First-principles data

An O atom (bonded to 2 Ga and 1 Zn; 2.50 Å from the defect) at an O vacancy (charge 0; the missing O was bonded to 2 In, 1 Ga and 1 Zn; nearest metals Zn at 1.8 Å, In at 1.9 Å, In at 2.7 Å, Ga at 3.3 Å and Ga at 3.5 Å) in a-InGaZnO₄ model prepared by cooling at 270 K/ps was studied in r2SCAN (remark: not checked against measurements; a learned potential made the glass; includes a lasting rearrangement of the glass; with the core hole its sign may differ), where its O 1s BE shift (initial state only) vs. mean O BE of the defect-free film equals 0.01 eV and its initial-state oxygen 1s core-electron binding energy minus that of the same atom without the defect equals -0.06 eV.